First-principles data

1. Cu4Si in I4/m: DFT (LDA) ΔE_f -0.10 eV/atom
2. RuTiSi in Pnma: DFT (LDA) (remark: doubtful: it includes the strain energy of another functional's geometry) ΔE_f -0.83 eV/atom
3. ordered In0.625Ga0.375S in Cm: rev-vdW-DF2 ΔE_f -0.64 eV/atom
4. Hf2S in P-3m1: DFT-PBEsol ΔE_f -1.09 eV/atom
5. Zn2Au2LaBa in P-3m1: LAK (remark: doubtful: it includes the strain energy of another functional's geometry) ΔE_f -0.65 eV/atom
6. ordered Al0.375In0.375Ga0.25P0.25As0.75 in Cm: PBEsol+D3 (remark: doubtful: it includes the strain energy of another functional's geometry) ΔE_f -0.33 eV/atom
7. ZnSbTe2Cl in C2/m: DFT-HSE06 ΔE_f -0.44 eV/atom
8. Ag7AuGa2Sb in Cm: MACE-MPA-0 (machine-learned potential) ΔE_f -0.02 eV/atom
9. LuYLa2O6 in P2_1/c: DFT-PBEsol ΔE_f -3.54 eV/atom
10. Sn2Al3FeY3 in P-62m: DFT-r2SCAN ΔE_f -0.57 eV/atom
11. Zn2Ge2Sb3P in C2: PET-OMat-S (machine-learned potential) ΔE_f -0.04 eV/atom
12. VNi2Zn in P4/mmm: mBEEF (remark: doubtful: it includes the strain energy of another functional's geometry) ΔE_f -0.24 eV/atom